r2SCAN predicts that BiB7O12 (P1, No. 1) has a formation energy of -2.38 eV/atom.
r2SCAN+rVV10 gives Cs5AgP2 (P63/mmc, No. 194) a formation energy of -0.40 eV/atom.
r2SCAN gives Ta14TlGa3SnC10 (P3m1) a formation energy of -0.58 eV/atom.
r2SCANh predicts that α-PbO2-type GeO2 (Pbcn, No. 60) has a formation energy of -1.80 eV/atom. When GeO2 (phase not stated) is measured, the formation enthalpy is -131.7 kcal/mol (298 K).
r2SCAN predicts that CaPd3AlSi (P-6m2, No. 187) has a formation energy of -0.82 eV/atom.
HSE06 gives MgZn4O5 (I-4) a formation energy of -1.77 eV/atom.
r2SCAN+rVV10 gives InGaS3 (R3m) a formation energy of -0.78 eV/atom.
r2SCAN+rVV10 gives Sr2C3 (C2/m, No. 12) a formation energy of -0.19 eV/atom.